Tb₁₉As₇Se₁₈ (P1, No. 1), U: 5, valence: 3 by r2SCAN+U, with Tb³⁺ and U = 5 eV -> energy position of the topmost occupied 4f state from r²SCAN+U -3.5 eV, position of the lowest unoccupied 4f level (r2SCAN+U) 2.6 eV
CeNdAl₂O₆ (R32, No. 155), U: 5, valence: 3, element: Ce by r2SCAN+U, with Ce³⁺ and U = 5 eV (remark: with that U on Ce alone) -> energy position of the topmost occupied 4f state from r²SCAN+U 0.1 eV, position of the lowest unoccupied 4f level (r2SCAN+U) 5.9 eV
Ce₂HfO₅ (Pnma, No. 62), U: 5, valence: 3 by r2SCAN+U, with Ce³⁺ and U = 5 eV -> energy position of the topmost occupied 4f state from r²SCAN+U 0.6 eV, position of the lowest unoccupied 4f level (r2SCAN+U) 6.4 eV